Computed values

| Compound | Symmetry | System | Method | Remark | Result |
|---|---|---|---|---|---|
| Zr₃NbN₂ | Amm2 | - | PBEsol | - | calculated E_gap 0.00 eV |
| Pb₂BiNbO₆ | C2/m | - | MACE-MPA-0 (machine-learned potential) | without LO-TO splitting | highest optical phonon frequency at Γ 676 cm^-1 |
| Ba2SeTe | R-3m | - | PBEsol | - | density 5.214 g/cm3; mean nearest-neighbor separation 3.339 Å; cell parameter a 4.761 Å; cell parameter along the c axis 23.42 Å; mean Ba-site bond distance (CN = 6) 3.373 Å |
| Ti₂Sn₃S₄Se₆ | P3m1 | with the lattice vectors of Hf₂Sn₃S₄Se₆ | rVV10 | - | lowest ω_opt(Γ) (< 0 if imaginary) -119.4 cm^-1 |